{"compound": "Pb₂FeNbO₆", "space_group": "Fm-3m, no. 225", "method": "DFT (PBEsol)", "net moment [μB per atom]": 0.5}
{"compound": "FeCuAl", "space_group": "P4/nmm, no. 129", "system": "(100) facet, d_slab = 7.3 Å", "method": "rVV10", "net moment [μB per atom]": 0.8}
{"compound": "CsVSe₂", "space_group": "C2/c, no. 15", "system": "(001) facet, d_slab = 10.6 Å", "method": "DFT-LDA", "net moment [μB per atom]": 0.4}
{"compound": "EuRhAl₄Ge₂", "space_group": "P4/mmm, no. 123", "method": "DFT (PBEsol)", "net moment [μB per atom]": 0.9}
{"compound": "Y₅MoWS₁₂", "space_group": "C2, no. 5", "method": "DFT (PBEsol)", "remark": "doubtful: a missing or small moment may come from starting with too little spin, or none", "net moment [μB per atom]": 0.0}
{"compound": "CuFeSb", "system": "film, in (11-20) orientation,, thickness ~8 Å, Au replacing the outermost Cu atoms", "method": "DFT (PBEsol)", "net moment [μB per atom]": 0.8}
{"compound": "Y₂RuCo", "system": "film, in (110) orientation,, thickness ~7 Å, Fe replacing the outermost Co atoms", "method": "r2SCAN meta-GGA", "net moment [μB per atom]": 0.6}
{"compound": "Zr₂CrN₃", "space_group": "Immm, no. 71", "method": "r2SCAN meta-GGA", "net moment [μB per atom]": 0.4}
{"compound": "CoNi₂Zn", "space_group": "R-3m, no. 166", "system": "(11-20) facet, d_slab = 5.0 Å", "method": "DFT (PBEsol)", "net moment [μB per atom]": 0.7}
{"compound": "CrIrAl₂", "space_group": "Fm-3m, no. 225", "system": "(110) facet, d_slab = 8.5 Å", "method": "BEEF-vdW", "net moment [μB per atom]": 0.8}
{"compound": "HfVSe₃Te", "space_group": "Pm, no. 6", "method": "HSE06+D3(BJ)", "net moment [μB per atom]": 0.2}
{"compound": "MnPt₃", "space_group": "P6₃/mmc, no. 194", "system": "(0001) facet, d_slab = 6.7 Å", "method": "DFT (PBEsol)", "net moment [μB per atom]": 1.1}
{"compound": "Co₂PtNi₈", "space_group": "C2/m, no. 12", "system": "(001) facet, d_slab = 5.4 Å", "method": "r2SCAN meta-GGA", "net moment [μB per atom]": 1.0}
{"compound": "Li₆LaCeBi₄", "space_group": "C2/m, no. 12", "method": "DFT (PBEsol)", "net moment [μB per atom]": 0.1}
{"compound": "NaCuF₃", "space_group": "Pnma, no. 62", "system": "(100) facet, d_slab = 11.1 Å", "method": "DFT-LDA", "net moment [μB per atom]": 0.0}
{"compound": "Rh2Co5RuNi4", "space_group": "Cm", "method": "HSEsol", "net moment [μB per atom]": 1.4}